Relaxed structures from a DFT study of Ni(dmap)2 adsorbed on Al/Ni-terminated NiAl(110) precovered with 2.4 CH3 per nm²

They can include metastable forms and reference structures, such as a clean host or a free molecule. Learned potentials proposed many of the starting structures, and made any amorphous part.

A slab (Al56C14H36N2Ni57O2), relaxed in rev-vdW-DF2 with the first 56 atoms held:
167
Lattice="14.112 0 0 -4.704 11.6418 0 0 0 27.5" pbc="T T F"
Ni 0 0 6
Ni 7.056 0 6
Al 4.704 0.832 6
Al 11.76 0.832 6
Ni 2.352 1.663 6
Ni 9.408 1.663 6
Al 0 2.495 6
Al 7.056 2.495 6
Ni 4.704 3.326 6
Ni 11.76 3.326 6
Al 2.352 4.158 6
Al 9.408 4.158 6
Ni 0 4.989 6
Ni 7.056 4.989 6
Al -2.352 5.821 6
Al 4.704 5.821 6
Ni 2.352 6.652 6
Ni 9.408 6.652 6
Al 0 7.484 6
Al 7.056 7.484 6
Ni -2.352 8.316 6
Ni 4.704 8.316 6
Al 2.352 9.147 6
Al 9.408 9.147 6
Ni 0 9.979 6
Ni 7.056 9.979 6
Al -2.352 10.81 6
Al 4.704 10.81 6
Ni 3.528 0 8.037
Ni 10.584 0 8.037
Al 1.176 0.832 8.037
Al 8.232 0.832 8.037
Ni 5.88 1.663 8.037
Ni 12.936 1.663 8.037
Al 3.528 2.495 8.037
Al 10.584 2.495 8.037
Ni 1.176 3.326 8.037
Ni 8.232 3.326 8.037
Al -1.176 4.158 8.037
Al 5.88 4.158 8.037
Ni 3.528 4.989 8.037
Ni 10.584 4.989 8.037
Al 1.176 5.821 8.037
Al 8.232 5.821 8.037
Ni -1.176 6.652 8.037
Ni 5.88 6.652 8.037
Al 3.528 7.484 8.037
Al 10.584 7.484 8.037
Ni 1.176 8.316 8.037
Ni 8.232 8.316 8.037
Al -1.176 9.147 8.037
Al 5.88 9.147 8.037
Ni -3.528 9.979 8.037
Ni 3.528 9.979 8.037
Al 1.176 10.81 8.037
Al 8.232 10.81 8.037
Ni 0.012 0.009 10.008
Al 11.781 0.856 10.031
Ni 2.348 1.654 10.034
Ni 9.429 1.684 10
Al 7.056 2.494 10.029
Ni 4.684 3.31 9.998
Ni 11.778 3.345 10.045
Al 2.328 4.143 10.03
Ni -0.028 4.964 10.027
Al -0.02 7.452 10.026
Ni -2.347 8.318 10.023
Al 9.425 9.17 10.023
Al 4.688 0.826 10.064
Al -0.004 2.498 10.058
Al 9.433 4.162 10.072
Ni 7.086 4.998 10.055
Al -2.351 5.82 10.056
Al 4.721 5.84 10.126
Ni 2.378 6.649 10.116
Ni 9.399 6.652 10.063
Al 7.045 7.498 10.073
Al 2.364 9.134 10.079
Ni 0.009 9.97 10.068
Ni 7.029 9.987 10.121
Al -2.348 10.805 10.06
Al 4.687 10.798 10.127
Ni 2.322 11.631 10.057
Ni 4.709 8.322 10.364
Ni 10.662 0.143 11.944
Ni 5.884 1.661 11.944
Ni 8.222 3.328 11.945
Ni 3.448 4.86 11.941
Ni 1.065 8.234 11.911
Ni 8.332 8.398 11.912
Ni 12.941 1.735 11.985
Ni 1.14 3.303 11.98
Ni 10.656 5.015 12.01
Ni -1.194 6.605 11.992
Ni -3.529 9.987 11.988
Ni -1.193 11.623 11.996
Al 8.269 0.891 12.076
Al 5.841 4.101 12.071
Al 1.118 5.764 12.114
Ni 6.01 6.646 12.055
Al 10.616 7.503 12.139
Ni 3.401 9.992 12.06
Al 8.279 10.884 12.132
Al 1.171 0.826 12.155
Al 3.52 2.446 12.191
Al 10.589 2.563 12.193
Al 8.293 5.792 12.211
Al -1.21 9.128 12.178
Al 1.125 10.835 12.242
Al 3.514 7.391 12.376
Al 5.891 9.253 12.387
Al -1.184 4.175 12.797
C 7.178 6.379 13.915
C 2.253 10.258 13.936
H 6.081 6.595 14.014
H 3.342 10.019 14.044
H 0.906 3.155 14.21
C 3.311 7.075 14.379
H 7.689 7.217 14.409
H 1.716 9.435 14.427
C 6.088 9.546 14.395
H 7.332 5.454 14.496
H 10.434 5.805 14.502
H 2.104 11.187 14.51
H 13.442 1.484 14.62
H 3.688 6.075 14.647
O -0.897 4.092 14.683
H -1.422 6.657 14.674
H 2.247 7.123 14.666
H 7.153 9.607 14.674
H 5.61 10.496 14.682
H 3.853 7.827 14.972
H 5.632 8.734 14.981
H 11.238 1.424 15.116
C 0.262 3.328 15.105
C -0.285 1.98 15.528
C 10.271 6.047 15.562
H 9.914 7.091 15.646
H 1.468 5.025 15.655
C -1.566 6.838 15.748
H -1.924 7.875 15.889
H 0.481 1.325 15.978
H 9.518 5.361 15.967
C 1.091 4.101 16.117
C 11.56 1.258 16.153
H 11.883 0.207 16.26
Ni 12.079 4.028 16.257
N 11.55 5.889 16.292
H -0.609 6.704 16.268
H 1.96 3.501 16.432
N 12.682 2.174 16.475
H 10.732 1.469 16.84
H 0.502 4.375 17.007
C 11.349 6.153 17.75
O 11.062 3.815 17.751
C 13.125 1.913 17.868
H 10.87 7.142 17.886
H 13.424 0.854 17.959
H -0.128 2.55 18.11
H 9.476 5.125 18.055
H -1.764 6.173 18.215
C 10.55 4.997 18.323
H 12.3 2.142 18.549
C 10.646 4.935 19.844
H 10.093 4.061 20.215
H 11.698 4.837 20.154
H 10.217 5.836 20.31

A slab (Al56C14H36N2Ni57O2), relaxed in rev-vdW-DF2 with the first 56 atoms held:
167
Lattice="14.112 0 0 -4.704 11.6418 0 0 0 27.5" pbc="T T F"
Ni 0 0 6
Ni 7.056 0 6
Al 4.704 0.832 6
Al 11.76 0.832 6
Ni 2.352 1.663 6
Ni 9.408 1.663 6
Al 0 2.495 6
Al 7.056 2.495 6
Ni 4.704 3.326 6
Ni 11.76 3.326 6
Al 2.352 4.158 6
Al 9.408 4.158 6
Ni 0 4.989 6
Ni 7.056 4.989 6
Al -2.352 5.821 6
Al 4.704 5.821 6
Ni 2.352 6.652 6
Ni 9.408 6.652 6
Al 0 7.484 6
Al 7.056 7.484 6
Ni -2.352 8.316 6
Ni 4.704 8.316 6
Al 2.352 9.147 6
Al 9.408 9.147 6
Ni 0 9.979 6
Ni 7.056 9.979 6
Al -2.352 10.81 6
Al 4.704 10.81 6
Ni 3.528 0 8.037
Ni 10.584 0 8.037
Al 1.176 0.832 8.037
Al 8.232 0.832 8.037
Ni 5.88 1.663 8.037
Ni 12.936 1.663 8.037
Al 3.528 2.495 8.037
Al 10.584 2.495 8.037
Ni 1.176 3.326 8.037
Ni 8.232 3.326 8.037
Al -1.176 4.158 8.037
Al 5.88 4.158 8.037
Ni 3.528 4.989 8.037
Ni 10.584 4.989 8.037
Al 1.176 5.821 8.037
Al 8.232 5.821 8.037
Ni -1.176 6.652 8.037
Ni 5.88 6.652 8.037
Al 3.528 7.484 8.037
Al 10.584 7.484 8.037
Ni 1.176 8.316 8.037
Ni 8.232 8.316 8.037
Al -1.176 9.147 8.037
Al 5.88 9.147 8.037
Ni -3.528 9.979 8.037
Ni 3.528 9.979 8.037
Al 1.176 10.81 8.037
Al 8.232 10.81 8.037
Ni 2.358 1.667 10.017
Al 0.015 2.521 10.023
Al 7.049 2.475 10.033
Ni -0.002 5.005 10.013
Al -2.337 5.86 10.036
Ni 2.336 6.646 10.026
Ni 9.398 6.677 10.031
Al 7.045 7.482 10.036
Ni -2.344 8.35 10.047
Ni 4.69 8.308 10.039
Al 2.323 9.141 10.048
Ni -0.017 9.986 10.047
Ni 2.329 11.626 10.05
Ni 14.106 0.003 10.056
Al 4.711 0.836 10.09
Al 11.759 0.84 10.087
Ni 4.708 3.331 10.056
Ni 11.737 3.345 10.121
Al 9.393 4.145 10.126
Al 2.349 4.159 10.056
Ni 7.019 4.984 10.063
Al 4.691 5.835 10.083
Al -0.012 7.505 10.061
Al 9.404 9.142 10.104
Ni 7.068 9.982 10.095
Al -2.339 10.82 10.056
Al 4.708 10.822 10.076
Ni 9.441 1.694 10.193
Ni 13.03 1.772 11.918
Ni 8.054 3.205 12.048
Ni 1.163 3.34 11.987
Ni 3.486 4.982 11.998
Ni 10.684 5.119 11.951
Ni 5.918 6.642 12.041
Ni -1.164 6.75 12.002
Ni 8.177 8.247 12.033
Ni 1.107 8.326 11.996
Ni 3.46 9.903 11.979
Ni -3.448 10.005 11.987
Ni -1.181 11.621 11.998
Al 8.254 0.697 12.101
Al 1.207 0.852 12.139
Ni 5.891 1.655 12.051
Al 3.491 2.491 12.133
Al 8.302 5.745 12.058
Al 1.155 5.825 12.14
Al 3.474 7.453 12.127
Al 5.799 9.136 12.076
Ni 5.938 11.604 12.055
Al -1.134 4.244 12.164
Al 5.804 4.197 12.154
Al 10.594 7.539 12.166
Al 1.151 10.797 12.213
Al 8.305 10.804 12.184
Al 10.564 2.578 12.364
Al -1.148 9.183 12.801
C 6.661 8.043 13.726
C 6.735 3.017 13.777
C 7.296 11.403 13.917
H 6.204 11.632 14.033
H 6.329 2.046 14.132
H 7.783 3.079 14.145
H 6.269 7.059 14.067
H 7.722 8.098 14.064
H 12.531 0.623 14.345
H 6.181 3.798 14.339
H 1.275 7.682 14.296
H 6.11 8.799 14.321
C 10.571 2.788 14.39
H -3.327 9.475 14.469
H 7.473 10.523 14.559
H -2.585 11.619 14.601
H 4.01 1.175 14.668
H 10.208 3.795 14.651
O -1.274 9.275 14.716
H 11.589 2.682 14.797
H 9.922 2.041 14.876
H 2.736 9.383 14.939
H 8.229 0.014 15.178
C 1.094 7.408 15.345
C -2.567 9.61 15.272
H 0.072 7.014 15.426
H 1.825 6.634 15.647
C -2.541 11.101 15.573
C 3.865 1.209 15.756
Ni 0.056 10.108 15.843
H 3.089 1.959 15.998
H -2.981 7.633 16.017
C 2.595 9.205 16.019
H 4.814 1.464 16.244
N 1.238 8.606 16.183
H -3.403 11.43 16.18
N -1.259 11.51 16.223
C 3.69 11.465 16.251
H 3.37 8.493 16.366
C -2.913 8.66 16.409
H 4.696 11.031 16.379
O 1.333 11.124 16.651
H 8.36 0.781 16.79
C 2.609 10.528 16.779
H 10.228 8.927 16.855
H -2.147 8.671 17.199
C 0.994 8.221 17.598
H -0.002 7.767 17.674
C -1.402 11.55 17.701
H 1.75 7.476 17.91
H 2.822 10.328 17.855
H 2.568 0.688 17.977
H 4.28 0.138 18.139
H -1.756 10.582 18.073
H 1.048 9.098 18.25

A slab (Al56C14H36N2Ni57O2), relaxed in rev-vdW-DF2 with the first 56 atoms held:
167
Lattice="14.112 0 0 -4.704 11.6418 0 0 0 27.5" pbc="T T F"
Ni 0 0 6
Ni 7.056 0 6
Al 4.704 0.832 6
Al 11.76 0.832 6
Ni 2.352 1.663 6
Ni 9.408 1.663 6
Al 0 2.495 6
Al 7.056 2.495 6
Ni 4.704 3.326 6
Ni 11.76 3.326 6
Al 2.352 4.158 6
Al 9.408 4.158 6
Ni 0 4.989 6
Ni 7.056 4.989 6
Al -2.352 5.821 6
Al 4.704 5.821 6
Ni 2.352 6.652 6
Ni 9.408 6.652 6
Al 0 7.484 6
Al 7.056 7.484 6
Ni -2.352 8.316 6
Ni 4.704 8.316 6
Al 2.352 9.147 6
Al 9.408 9.147 6
Ni 0 9.979 6
Ni 7.056 9.979 6
Al -2.352 10.81 6
Al 4.704 10.81 6
Ni 3.528 0 8.037
Ni 10.584 0 8.037
Al 1.176 0.832 8.037
Al 8.232 0.832 8.037
Ni 5.88 1.663 8.037
Ni 12.936 1.663 8.037
Al 3.528 2.495 8.037
Al 10.584 2.495 8.037
Ni 1.176 3.326 8.037
Ni 8.232 3.326 8.037
Al -1.176 4.158 8.037
Al 5.88 4.158 8.037
Ni 3.528 4.989 8.037
Ni 10.584 4.989 8.037
Al 1.176 5.821 8.037
Al 8.232 5.821 8.037
Ni -1.176 6.652 8.037
Ni 5.88 6.652 8.037
Al 3.528 7.484 8.037
Al 10.584 7.484 8.037
Ni 1.176 8.316 8.037
Ni 8.232 8.316 8.037
Al -1.176 9.147 8.037
Al 5.88 9.147 8.037
Ni -3.528 9.979 8.037
Ni 3.528 9.979 8.037
Al 1.176 10.81 8.037
Al 8.232 10.81 8.037
Ni 2.359 1.666 10.018
Al 0.016 2.52 10.023
Al 7.05 2.474 10.033
Ni -0.001 5.004 10.013
Al -2.336 5.859 10.035
Ni 2.336 6.645 10.025
Ni 9.398 6.676 10.031
Al 7.046 7.481 10.036
Ni -2.343 8.349 10.047
Ni 4.691 8.306 10.039
Al 2.324 9.14 10.047
Ni -0.016 9.985 10.047
Ni 14.107 0.002 10.056
Al 4.712 0.835 10.091
Al 11.76 0.839 10.088
Ni 4.709 3.33 10.056
Ni 11.738 3.343 10.121
Al 9.394 4.144 10.126
Al 2.35 4.158 10.056
Ni 7.02 4.983 10.063
Al 4.692 5.834 10.083
Al -0.011 7.504 10.061
Al 9.405 9.142 10.105
Ni 7.069 9.981 10.096
Al -2.338 10.819 10.056
Al 4.709 10.821 10.076
Ni 2.33 11.626 10.05
Ni 9.442 1.693 10.192
Ni 13.032 1.771 11.918
Ni 8.058 3.204 12.046
Ni 1.165 3.338 11.987
Ni 3.487 4.98 11.998
Ni 10.684 5.117 11.951
Ni 5.919 6.641 12.041
Ni -1.162 6.747 12.001
Ni 8.178 8.244 12.033
Ni 1.11 8.323 11.995
Ni 3.461 9.901 11.978
Ni -3.443 10.004 11.989
Ni -1.18 11.618 11.999
Al 8.257 0.696 12.102
Al 1.209 0.85 12.142
Ni 5.894 1.655 12.052
Al 3.492 2.489 12.134
Al 8.303 5.743 12.058
Al 1.156 5.823 12.139
Al 3.476 7.451 12.126
Al 5.8 9.134 12.076
Ni 5.939 11.601 12.055
Al -1.133 4.242 12.164
Al 5.806 4.195 12.154
Al 10.595 7.537 12.166
Al 1.152 10.795 12.212
Al 8.307 10.802 12.185
Al 10.565 2.575 12.363
Al -1.144 9.178 12.803
C 6.66 8.04 13.726
C 6.734 3.011 13.775
C 7.297 11.4 13.917
H 6.206 11.631 14.03
H 6.329 2.04 14.13
H 7.783 3.073 14.14
H 6.269 7.056 14.068
H 7.722 8.095 14.064
H 12.532 0.621 14.345
H 6.182 3.792 14.339
H 1.293 7.672 14.294
H 6.11 8.797 14.322
C 10.578 2.788 14.389
H -3.315 9.435 14.483
H 10.215 3.794 14.65
H 7.472 10.521 14.56
H -2.589 11.585 14.617
H 4 1.151 14.675
O -1.259 9.253 14.718
H 11.598 2.684 14.793
H 9.933 2.041 14.879
H 2.75 9.378 14.935
H 8.231 0.01 15.173
C 1.12 7.393 15.344
C -2.552 9.574 15.282
H 0.102 6.992 15.429
H 1.86 6.625 15.639
C -2.536 11.066 15.587
C 3.86 1.183 15.764
Ni 0.07 10.087 15.847
H 3.081 1.928 16.011
H -2.943 7.592 16.024
C 2.613 9.198 16.016
H 4.81 1.443 16.247
N 1.26 8.591 16.183
H -3.397 11.386 16.2
N -1.254 11.482 16.232
C 3.697 11.461 16.245
H 3.393 8.489 16.36
C -2.883 8.618 16.418
H 4.705 11.03 16.369
O 1.343 11.108 16.655
H 8.367 0.777 16.784
C 2.623 10.519 16.777
H 10.257 8.874 16.868
H -2.115 8.635 17.205
C 1.024 8.202 17.598
H 0.032 7.74 17.677
C -1.391 11.52 17.711
H 1.786 7.462 17.906
H 2.841 10.319 17.852
H 2.575 0.652 17.99
H 4.291 0.115 18.145
H -1.736 10.55 18.084
H 1.073 9.079 18.251

A slab (Al56C14H36N2Ni57O2), relaxed in rev-vdW-DF2 with the first 56 atoms held:
167
Lattice="14.112 0 0 -4.704 11.6418 0 0 0 27.5" pbc="T T F"
Ni 0 0 6
Ni 7.056 0 6
Al 4.704 0.832 6
Al 11.76 0.832 6
Ni 2.352 1.663 6
Ni 9.408 1.663 6
Al 0 2.495 6
Al 7.056 2.495 6
Ni 4.704 3.326 6
Ni 11.76 3.326 6
Al 2.352 4.158 6
Al 9.408 4.158 6
Ni 0 4.989 6
Ni 7.056 4.989 6
Al -2.352 5.821 6
Al 4.704 5.821 6
Ni 2.352 6.652 6
Ni 9.408 6.652 6
Al 0 7.484 6
Al 7.056 7.484 6
Ni -2.352 8.316 6
Ni 4.704 8.316 6
Al 2.352 9.147 6
Al 9.408 9.147 6
Ni 0 9.979 6
Ni 7.056 9.979 6
Al -2.352 10.81 6
Al 4.704 10.81 6
Ni 3.528 0 8.037
Ni 10.584 0 8.037
Al 1.176 0.832 8.037
Al 8.232 0.832 8.037
Ni 5.88 1.663 8.037
Ni 12.936 1.663 8.037
Al 3.528 2.495 8.037
Al 10.584 2.495 8.037
Ni 1.176 3.326 8.037
Ni 8.232 3.326 8.037
Al -1.176 4.158 8.037
Al 5.88 4.158 8.037
Ni 3.528 4.989 8.037
Ni 10.584 4.989 8.037
Al 1.176 5.821 8.037
Al 8.232 5.821 8.037
Ni -1.176 6.652 8.037
Ni 5.88 6.652 8.037
Al 3.528 7.484 8.037
Al 10.584 7.484 8.037
Ni 1.176 8.316 8.037
Ni 8.232 8.316 8.037
Al -1.176 9.147 8.037
Al 5.88 9.147 8.037
Ni -3.528 9.979 8.037
Ni 3.528 9.979 8.037
Al 1.176 10.81 8.037
Al 8.232 10.81 8.037
Ni 4.697 3.319 10.025
Al 2.363 4.164 10.049
Ni 0.031 4.988 10.03
Ni 7.069 4.98 10.035
Al -2.343 5.834 10.039
Ni 9.411 6.659 10.023
Ni 4.71 8.307 10.041
Ni -0.017 9.993 10.043
Ni 7.046 9.957 10.007
Al 4.688 10.773 10.032
Ni -0.008 0.021 10.076
Ni 7.059 0.023 10.079
Al 4.68 0.806 10.06
Al 11.757 0.828 10.091
Ni 9.426 1.637 10.132
Ni 2.348 1.674 10.088
Al -0.002 2.515 10.116
Al 7.083 2.494 10.074
Ni 11.762 3.32 10.073
Al 9.404 4.147 10.101
Al 4.698 5.819 10.093
Ni 2.372 6.65 10.06
Al 0.001 7.494 10.054
Al 7.049 7.482 10.059
Ni -2.37 8.335 10.054
Al 2.353 9.148 10.056
Al 9.407 9.157 10.095
Al -2.37 10.818 10.057
Ni 5.822 1.649 11.937
Ni 5.805 11.444 11.936
Ni 10.625 5.04 11.968
Ni -1.217 6.668 11.991
Ni 5.914 6.687 11.999
Ni 1.216 8.349 11.997
Ni 8.158 8.297 11.997
Ni 3.551 9.96 11.999
Al 1.131 0.869 12.121
Ni 12.938 1.662 12.084
Al 3.575 2.486 12.115
Ni 8.242 3.308 12.099
Ni 1.241 3.405 12.071
Al -1.135 4.221 12.115
Al 5.874 4.192 12.062
Ni 3.469 4.992 12.067
Al 8.256 5.818 12.14
Al 1.122 5.923 12.105
Al -1.125 9.091 12.112
Ni -3.497 9.992 12.062
Al 8.181 10.745 12.08
Al 1.166 10.807 12.143
Ni -1.222 11.613 12.065
Al 8.244 0.802 12.227
Al 10.63 2.529 12.177
Al 3.56 7.491 12.2
Al 10.544 7.502 12.181
Al 5.832 9.095 12.828
C 2.728 3.622 13.771
C -2.738 11.427 13.791
C 11.534 1.894 13.945
H 12.62 1.62 14.036
C 8.024 2.006 13.96
H 8.102 3.125 14.04
H 1.671 3.576 14.119
H 3.136 4.591 14.135
H -3.159 10.45 14.118
H -1.676 11.447 14.121
H 3.269 2.841 14.345
H 3.144 10.317 14.333
H 1.443 0.554 14.395
H 10.985 1.032 14.357
H 7.048 1.753 14.402
H 8.834 1.621 14.599
H 11.407 2.775 14.598
H 5.854 5.424 14.604
H 7.553 6.892 14.63
H 7.989 9.118 14.574
O 5.921 9.035 14.752
H 1.893 8.412 14.914
H 1.287 6.062 15.114
C 7.229 8.86 15.344
C 3.298 10.555 15.397
H 4.267 11.06 15.503
C 7.398 7.369 15.61
C 5.955 5.392 15.699
H 2.485 11.219 15.745
Ni 4.674 7.984 15.791
H 6.815 4.753 15.972
C 2.03 8.561 15.999
H 5.029 4.999 16.137
C 1.181 6.193 16.202
N 6.161 6.77 16.198
H 8.273 7.145 16.246
N 3.307 9.312 16.178
H 7.347 10.852 16.155
H 0.147 6.511 16.41
H 1.18 9.16 16.383
O 3.511 6.766 16.487
C 7.408 9.814 16.516
H 1.356 5.224 16.692
C 2.189 7.22 16.705
H 8.394 9.669 16.986
H 6.63 9.675 17.281
C 3.513 9.67 17.607
C 6.246 6.721 17.68
H 4.44 10.249 17.696
H 2.014 7.361 17.798
H 7.074 6.052 17.978
H 2.669 10.294 17.954
H 5.295 6.34 18.069
H 6.436 7.722 18.083
H 3.583 8.769 18.225

A slab (Al56C14H36N2Ni57O2, net moment 0.3 μB), relaxed in rev-vdW-DF2 with the first 56 atoms held:
167
Lattice="14.112 0 0 -4.704 11.6418 0 0 0 27.5" pbc="T T F"
Ni 0 0 6
Ni 7.056 0 6
Al 4.704 0.832 6
Al 11.76 0.832 6
Ni 2.352 1.663 6
Ni 9.408 1.663 6
Al 0 2.495 6
Al 7.056 2.495 6
Ni 4.704 3.326 6
Ni 11.76 3.326 6
Al 2.352 4.158 6
Al 9.408 4.158 6
Ni 0 4.989 6
Ni 7.056 4.989 6
Al -2.352 5.821 6
Al 4.704 5.821 6
Ni 2.352 6.652 6
Ni 9.408 6.652 6
Al 0 7.484 6
Al 7.056 7.484 6
Ni -2.352 8.316 6
Ni 4.704 8.316 6
Al 2.352 9.147 6
Al 9.408 9.147 6
Ni 0 9.979 6
Ni 7.056 9.979 6
Al -2.352 10.81 6
Al 4.704 10.81 6
Ni 3.528 0 8.037
Ni 10.584 0 8.037
Al 1.176 0.832 8.037
Al 8.232 0.832 8.037
Ni 5.88 1.663 8.037
Ni 12.936 1.663 8.037
Al 3.528 2.495 8.037
Al 10.584 2.495 8.037
Ni 1.176 3.326 8.037
Ni 8.232 3.326 8.037
Al -1.176 4.158 8.037
Al 5.88 4.158 8.037
Ni 3.528 4.989 8.037
Ni 10.584 4.989 8.037
Al 1.176 5.821 8.037
Al 8.232 5.821 8.037
Ni -1.176 6.652 8.037
Ni 5.88 6.652 8.037
Al 3.528 7.484 8.037
Al 10.584 7.484 8.037
Ni 1.176 8.316 8.037
Ni 8.232 8.316 8.037
Al -1.176 9.147 8.037
Al 5.88 9.147 8.037
Ni -3.528 9.979 8.037
Ni 3.528 9.979 8.037
Al 1.176 10.81 8.037
Al 8.232 10.81 8.037
Ni 2.33 1.649 10.036
Ni 9.416 1.669 10.016
Al 7.074 2.508 10.037
Ni 4.71 3.335 10.021
Ni 11.752 3.312 10.041
Al 2.352 4.155 10.037
Ni -0.007 4.98 10.015
Ni 7.063 5.001 10.047
Al 11.74 5.807 10.034
Ni 9.399 6.646 10.019
Ni 2.378 6.662 10.034
Al 2.357 9.164 10.037
Ni 7.057 9.977 10.026
Al -2.354 10.791 10.037
Ni -0.001 0.002 10.052
Al 4.686 0.819 10.139
Al 11.749 0.823 10.055
Al -0.016 2.504 10.058
Al 9.407 4.158 10.069
Al 4.723 5.809 10.061
Al 0.023 7.497 10.14
Al 7.068 7.49 10.057
Ni -2.317 8.321 10.148
Ni 4.707 8.311 10.053
Al 9.417 9.143 10.071
Al 4.701 10.815 10.067
Ni 2.32 11.637 10.143
Ni 0.004 9.977 10.309
Ni 10.586 0.001 11.995
Ni 12.899 1.65 11.979
Ni 5.968 1.806 11.963
Ni 1.18 3.339 11.966
Ni 8.236 3.349 11.997
Ni 3.519 4.972 11.963
Ni 10.576 4.967 11.998
Ni -1.266 6.508 11.957
Ni 5.919 6.665 11.983
Ni 8.232 8.314 11.994
Ni 1.39 8.369 12.034
Ni -3.562 9.987 12.002
Ni 3.573 9.976 11.989
Ni -1.367 11.587 12.027
Al 1.098 0.906 12.149
Al 8.286 0.862 12.143
Al 3.537 2.515 12.108
Al 1.164 5.8 12.091
Al 10.533 7.454 12.147
Al 10.567 2.492 12.194
Al -1.181 4.108 12.181
Al 5.88 4.21 12.213
Al 8.246 5.824 12.206
Al 3.61 7.406 12.153
Al 5.921 9.153 12.167
Al 8.193 10.803 12.164
Al -1.128 9.016 12.346
Al 1.144 10.931 12.347
C -2.707 11.404 13.737
C 2.682 8.504 13.77
H 1.637 8.496 14.146
H 3.145 9.455 14.095
H -3.147 10.437 14.06
H -1.641 11.403 14.062
H 3.201 7.708 14.343
C -1.141 8.501 14.324
C 1.186 11.442 14.322
H 1.496 0.529 14.365
H 5.717 0.884 14.436
H -0.88 7.435 14.435
H 13.221 1.796 14.821
H -2.139 8.634 14.771
H 2.164 11.222 14.779
H -0.414 9.086 14.91
H 0.407 10.916 14.898
H 0.063 3.833 15.061
H 1.91 5.451 15.157
H 11.719 2.409 15.576
H 3.69 1.533 15.71
C 12.684 1.907 15.774
H 0.809 6.632 15.944
H -1.193 4.68 16.027
C -0.287 4.044 16.085
C 1.52 5.81 16.124
H 12.52 0.917 16.213
H -3.759 9.513 16.287
H -1.898 11.168 16.356
N -0.622 2.724 16.707
H 2.363 6.201 16.712
C 3.915 1.744 16.762
H 3.974 2.83 16.9
C 0.86 4.658 16.872
H 4.871 1.262 17.033
Ni 1.098 1.957 17.141
O 1.799 3.633 17.111
O 0.393 0.285 17.26
C -3.801 9.578 17.385
C -2.021 11.376 17.428
N 2.824 1.214 17.611
H 9.285 9.342 17.699
H 11.774 3.39 17.773
H 0.472 5.054 17.841
H -3.121 8.825 17.812
C -3.434 10.986 17.839
C 12.74 2.891 17.974
H -1.224 10.849 17.986
H 12.562 1.898 18.402
H -0.791 3.494 18.68
C 3.098 1.557 19.026
H -3.512 11.022 18.951
H 3.113 2.649 19.12
H 4.074 1.138 19.331
H 2.311 1.145 19.668
